DFT results

bare Ru(0001) surface, surface Ru atom (bonded to H and 9 Ru, and to C and Si of the adsorbate; level with the adsorbate-free surface's top heavy atom) beside reacted SiMe2Cl2 (split into C2H6ClSi (on Ru) and Cl (on Ru)), at a coverage of 0.99/nm² by r²SCAN ΔSCF on r²SCAN+rVV10 geometries (remark: its lab check passed, but had no case like this; other products may be lower) → binding energy Eb of the ruthenium 3d5/2 level with respect to the Fermi energy after calibration to one experimental line 279.72 eV, Ru 3d5/2 relative binding energy (substrate line set to zero) -0.27 eV, initial-state contribution to the substrate-referenced ruthenium 3d5/2 binding-energy shift -0.22 eV, final-state (screening) contribution to the Ru 3d5/2 binding energy shift from the substrate line -0.05 eV
clean RuAl(110) surface, surface Ru atom (bonded to 6 Al and 4 Ru, and to Cl of the adsorbate; level with the adsorbate-free surface's top heavy atom; one of 4 alike) beside intact adsorbed TiCl4, at a coverage of 1.00/nm² by r²SCAN ΔSCF on r²SCAN+rVV10 geometries (remark: its lab check passed, but had no case like this; partly dissociated, with a bond stretched by over 18%; its calibration, in a metal, may not carry over; at best metastable, as a reacted form is lower) → binding energy Eb of the ruthenium 3d5/2 level with respect to the Fermi energy after calibration to one experimental line 278.60 eV